First-principles data

We ran PBE0@PBE on MgO6Zn5 (space group R3, no. 146) and found that its calculated widest gap near the Fermi level is 3.614 eV and its calculated gap between filled and empty levels is 3.614 eV. When a (0001) slab of t-tellurium (10.0 Å thick film) is calculated with LAK, the calculated band gap is 0.0 eV. When bulk Te (P3121) is measured, the band gap is 0.33 eV (0 K). When Ga3InS2Se2 (space group P3m1, no. 156) is calculated with DFT (PBEsol) (remark: doubtful: it includes the strain energy of another functional's geometry), the formation energy is -0.6 eV/atom. We ran PET-OMat-S (machine-learned potential) on InSb (indium antimonide) and found that its bulk modulus is 37 GPa. As measured, it has a bulk modulus of 47 GPa (zincblende). When wurtzite CdO (space group P63mc) is calculated with HSE03, the calculated band gap is 0.9 eV. Experimentally, CdO (Fm-3m) has an optical gap of 2.5 eV (direct). When Bi2SSb2Se3Te2 (space group Cm, no. 8) is calculated with HSE06 hybrid DFT (remark: doubtful: it includes the strain energy of another functional's geometry), the energy of mixing from Bi2Sb2Se3Te3 and Bi2Sb2Se3S3 in the Cm structure is 20.70 meV/atom. When F on the O site (FO) in TiO2 (titanium dioxide) (space group Fd-3m, no. 227) (doped with 25% fluorine) is calculated with B3LYP, the calculated gap between filled and empty levels is 0.000 eV. We ran DFT-LDA on a 2D sheet of CdH2O2 (space group P-3m1, no. 164) (N = 2 layers) and found that its ionization energy is 4.5 eV.